Computed values

With DFT (PBE), we obtain for the (100) surface of orthorhombic Ag₂CuSn intermetallic in #31 (6.9 Å thick film) a density of states within about 0.2 eV of the Fermi level of 0.319 states/eV per atom.

Calculations on a (112̄0)-oriented trigonal hafnium zirconium niobium nitride HfZrNbN₃ surface in #156 (4.8 Å thick film) with r2SCAN meta-GGA yield a density of states within about 0.2 eV of the Fermi level of 0.462 states/eV per atom.

Calculations on the (100) surface of Fe4Co in C2/m (3.5 Å film) with DFT-LDA (remark: doubtful) yield a density of states within about 0.2 eV of the Fermi level of 2.042 states/eV per atom.

Calculations on the (010) surface of AgCu2Sn in P21/m (6.7 Å film) with revPBE yield a density of states within about 0.2 eV of the Fermi level of 0.319 states/eV per atom.